First-principles data

uncovered Pt(111) substrate, one impact of a neutral 6.8 eV Xe atom, incident angle 30° (0° = normal), undeflected path 1.11 Å from one Pt and 1.77 Å from a second, both in the topmost layer, sample at 0 K by r2SCAN molecular dynamics (remark: one trajectory, not a mean) -> peak depth of the impinging Xe relative to the slab's highest atom (negative on the vacuum side) -1.59 Å, shortest distance reached between the projectile and any platinum atom 2.18 Å, maximum recoil energy of any Pt target atom 1.94 eV
amorphous In-Ga-Zn oxide (In:Ga:Zn = 2:1:1), Zn atom (bonded to 4 O; 3.58 Å from the defect) at an O vacancy (charge +2; the missing O was bonded to 1 In and 2 Ga; nearest metals Ga at 2.3 Å, In at 2.5 Å, Ga at 2.6 Å, In at 3.1 Å and In at 3.6 Å) by r2SCAN (remark: such values missed their lab check; a learned potential made the glass) -> ⁶⁷Zn quadrupolar coupling constant C_Q 32.8 MHz, asymmetry parameter η of the electric field gradient tensor 0.30